Simulation summary

Compound & Symmetry & Method & Result \\
\hline
Hf$_{2}$RuCu & Fm$\bar{3}$m, #225 & DFT (PBEsol) & lowest zone-centre optic mode frequency (negative when imaginary) 118.5 cm-1 \\
La$_{4}$N$_{2}$S$_{3}$ & C2/c, #15 & DFT (r2SCAN) & lowest zone-centre optic mode frequency (negative when imaginary) 69.50 cm-1; average ε$_{∞}$ 6.323; static refractive index n(0) averaged over directions 2.515 \\
NaZnTeH & R$\bar{3}$m, #166 & DFT (PBEsol) & lowest zone-centre optic mode frequency (negative when imaginary) 39.06 cm-1; average ε$_{∞}$ 6.122; static refractive index n(0) averaged over directions 2.474; birefringence n$_{∥}$ − n$_{⊥}$ relative to the optic axis -0.440 \\
Ta2Nb3Ge & R-3m & DFT (PBEsol) & lowest zone-centre optic mode frequency (negative when imaginary) 78.67 cm-1; ab-plane electron-phonon resistivity at room temperature 55.38 micro-ohm cm; phonon contribution to the c-axis resistivity at room temperature 53.84 micro-ohm cm; e-ph coupling constant 0.887; mean free path l$_{e}$ of conduction electrons at room temperature 2.272 nm \\
Ca$_{2}$AuZn$_{2}$ & Immm, #71 & PET-OMat-S (machine-learned potential) & lowest zone-centre optic mode frequency (negative when imaginary) 40.63 cm-1 \\
LaAu$_{2}$Pt$_{3}$ & Cmmm, #65 & MACE-MPA-0 (machine-learned potential) & lowest zone-centre optic mode frequency (negative when imaginary) 25.87 cm-1 \\
WAlS$_{4}$ & Cmmm, #65 & optB88-vdW & lowest zone-centre optic mode frequency (negative when imaginary) -128.8 cm-1 \\
Ba$_{2}$YAg$_{5}$S$_{6}$ & C2/m, #12 & DFT (r2SCAN) & lowest zone-centre optic mode frequency (negative when imaginary) 31.96 cm-1; average ε$_{∞}$ 6.449; static refractive index n(0) averaged over directions 2.539 \\